formula & system & functional & remark & result \\
\hline
α-cristobalite SiO$_2$(101) surface with 4.9 single silanols/nm² & etch step (*O)3SiF + CHF3(g) → (*O)2SiF2 + *OCHF2 (CHF3 breaking the Si-O back bond), in-plane cell area of 1.63 nm² & transition-state theory on HSE06-D3(BJ)//r2SCAN+rVV10 with a CCSD(T) cluster correction & r2SCAN+rVV10 missed its lab check on barriers & log10 of the rate of crossing the barrier in s⁻¹ (from the gas at 1 Torr, per free site, 25 °C) -47.4; log10 of the rate of crossing the barrier in s⁻¹ (from the gas at 1 Torr, per free site, 250 °C) -26.3; log10 of the rate of crossing the barrier in s⁻¹ (from the gas at 1 Torr, per free site, 600 °C) -14.9; log10 of the rate constant of crossing the barrier in s⁻¹ (from the adsorbed state, 25 °C) -41.2; log10 of the rate constant of crossing the barrier in s⁻¹ (from the adsorbed state, 250 °C) -18.4; log10 of the rate constant of crossing the barrier in s⁻¹ (from the adsorbed state, 600 °C) -6.2 \\
clean Si(001)-(2×1) under +1.5% biaxial strain & reaction SiH3CH3(g) → SiH2CH3* + H* (dissociative adsorption) at the two atoms of one dimer (bare Si and bare Si), surface supercell of 2.44 nm² & transition-state theory on RPBE//r2SCAN+rVV10 & r2SCAN+rVV10 missed its lab check on barriers & log10 of the rate of crossing the barrier in s⁻¹ (from the gas at 1 Torr, per free site, 400 °C) -0.2; log10 of the rate of crossing the barrier in s⁻¹ (from the gas at 1 Torr, per free site, 600 °C) 0.3; log10 of the rate of crossing the barrier in s⁻¹ (from the gas at 1 Torr, per free site, 800 °C) 0.6; log10 of the rate of crossing the barrier in s⁻¹ (from the gas at 1 Torr, per free site, 1000 °C) 0.9 \\